Simulation summary

According to r2SCAN+U, trigonal MnTcCl$_6$ (P312) has a mass density of 2.90 g/cm3 and an E$_{hull}$ (compound itself excluded from the hull) of -28 meV per atom.
At the HSE06 level, triclinic LiMoO$_2$ (P-1) shows a theoretical E$_g$ of 1.82 eV.
According to r²SCAN, Ag4GeO4 (P42/nmc) has a mass density of 5.23 g/cm3, an E$_{hull}$ (compound itself excluded from the hull) of 101 meV per atom and a crystal binding energy relative to isolated atoms of 3.59 eV atom⁻¹.
At the r²SCAN level, monoclinic LiTi$_3$O$_2$N$_2$ (C2/m) shows a bulk elastic modulus of 228 GPa.
According to r2SCAN+rVV10, orthorhombic CuCl$_2$ (Pca2$_1$) has a maximum altermagnetic spin splitting of 0.08 eV, an average altermagnetic spin splitting of 0.008 eV and an energy of the lowest non-altermagnetic order relative to the lowest altermagnetic order of 1.0 meV per magnetic atom.
At the HSE06 level, orthorhombic SiPS (Cmm2) shows a theoretical E$_g$ of 2.05 eV.
At the r²SCAN level, Ni3In4Ga (R-3m) shows a magnetic moment per atom of 0.00 μB per atom.
According to r²SCAN, cubic Th$_2$BiTe (Fm-3m) has a bulk elastic modulus of 83 GPa.